[ωB97M-V/SMD//B3LYP-D4 with no outer waters] [Sn(CH2N5)(CH3N5)(OH)](aq), distorted trigonal pyramidal, singlet, ligand bound by 2 ring N, protonated at ring N; ligand, in any protonation state: 5-aminotetrazolate: q_IAO(Sn) = 1.05 e, Σq_IAO over the CH2N5 ligand = -0.71 e, Σq_IAO over the CH3N5 ligand = 0.20 e, net charge of the coordinated OH group in the intrinsic atomic orbital basis = -0.55 e, partial charge on the most positive H atom from intrinsic atomic orbital analysis = 0.391 e
[ωB97M-V/SMD//B3LYP-D4 with no outer waters] [Sn(C3H2O4)2(H2O)2](aq), octahedral, singlet, ligand bound by 4 carboxyl O; ligand, in any protonation state: malonate: q_IAO(Sn) = 2.01 e, mean intrinsic atomic orbital charge per malonate ligand = -1.24 e, average intrinsic atomic orbital (IAO) charge per coordinated water molecule = 0.24 e, partial charge on the most positive H atom from intrinsic atomic orbital analysis = 0.461 e